Simulation summary

Q: What does a mean-field microkinetic model on r²SCAN+rVV10//rev-vdW-DF2 (worse than guessing on published processes) give for thermal ALD of Cu on Cu(111) from [CuI]3, then NH3 (doses: 10 Pa for 2 s then 100 Pa for 10 s, with 5 s purges) (remark: this model missed its lab check; growth may be false or begin too cold, as the functionals may put it too far downhill; no growth of Cu)?
A: The net Cu growth per cycle (100 °C) is 0.00 atoms/nm², the net Cu growth per cycle (200 °C) is 0.00 atoms/nm² and the net Cu growth per cycle (300 °C) is 0.00 atoms/nm².